DFT results

Crystal & Functional & Shortest C–Si bond length between adsorbate and surface [angstrom] & Shortest C–Ni bond length between adsorbate and surface [angstrom] & Maximum C-C bond length within the adsorbate [angstrom] & Longest C-H bond length in the adsorbate [angstrom] \\
\hline
CHCHCCC adsorbed on NiSi(111) exposing both Ni and Si atoms & rev-vdW-DF2 & 1.86 & 2.00 & 1.45 & 1.10 \\